Simulation summary

Calculations on thermal ALD of Ru on Ru(0001) from Ru(cymene)(tmm), then NH3, then H2 (doses: 10 Pa for 2 s then 100 Pa for 10 s then 100 Pa for 10 s, with 5 s purges, cymene: p-cymene, tmm: trimethylenemethane) with a mean-field microkinetic model on r2SCAN+rVV10//rev-vdW-DF2 (worse than guessing on published processes) (remark: this model missed its lab check; the model has no sink for the precursor's carbon, so any that stays limits growth; self-limited growth, with solid C favoured) yield a net growth per cycle of ruthenium at a deposition temperature of 300 °C of 0.37 atoms/nm².